With GGA-PBEsol, we obtain for HgN2 (C2/m) (at 2 GPa) (remark: doubtful: the cells may differ in a second way, such as a distortion that only some of them made, so their differences needn't come from the stated change) a volume of 18.4 Å³ per atom.